Cs2Pd3Te4 (Fmmm); r2SCAN+rVV10; density: 6.18 g/cm³; energy above competing phases: -35 meV/atom; cohesive energy: 3.52 eV/atom
Mg6SeS5 (C2/m), start: r²SCAN; G0W0 from r2SCAN; least direct gap by G0W0 from r2SCAN: 4.61 eV; excess of the least direct gap over the band gap by G0W0 from r2SCAN: 0.08 eV
MgCdO2 (R-3m); r2SCANh; theoretical least direct gap: 3.37 eV; density: 6.32 g/cm³; energy above competing phases: 61 meV/atom
GeSi3O8 (Immm); HSE06; theoretical band gap: 6.05 eV
LaPdSbO6 (P312); r2SCAN; magnetic moment: 0.00 μB/atom
antiperovskite La3InO (Pm-3m), (111) slab; r2SCAN+rVV10; surface energy: 1.18 J/m2
Ca16YZr15O48 (P-1); r2SCAN0; formation energy: -3.59 eV/atom
TaNbW (Fmm2); r2SCAN; formation energy: -0.03 eV/atom
DyPt4In4 (P63/mmc), (0001) surface, slab: large; the study of adsorption in BEEF-vdW (on RPBE's structures); spread of the adsorption energy of C over BEEF-vdW's ensemble: 0.27 eV; spread of the adsorption energy of CH3 over BEEF-vdW's ensemble: 0.16 eV; spread of the adsorption energy of C less that of CH3 over BEEF-vdW's ensemble: 0.23 eV
SbAsTe3 (C2/m), (401) surface; r2SCAN+rVV10; surface energy: 0.22 J/m2
MgHgS2 (P-4m2); HSE06; theoretical band gap: 2.12 eV
Tb4SnSe3 (I4/mmm), neutral Se vacancy, Se-rich; r2SCAN+rVV10; formation energy: 4.82 eV
LuAl3C3 (P63/mmc); r2SCAN+rVV10; density: 5.75 g/cm³; energy above competing phases: -87 meV/atom; cohesive energy: 6.05 eV/atom
RaPd2Sb (Pnma); r2SCAN; formation energy: -0.74 eV/atom
CrOCl (Pmmn); r2SCAN+U+rVV10 (remark: the magnetic order is undecided); largest atomic moment: 2.46 μB; magnetisation: 0.74 T; lead of parallel spins over the best other order: 0.0 meV per magnetic atom
calcium tin oxide (CaSnO3) (Pnma); G0W0 from r2SCAN (with r2SCAN's spin-orbit coupling added); theoretical least direct gap by G0W0 with spin-orbit coupling: 4.89 eV; theoretical excess of the least direct gap over the band gap by G0W0 with spin-orbit coupling: 0.11 eV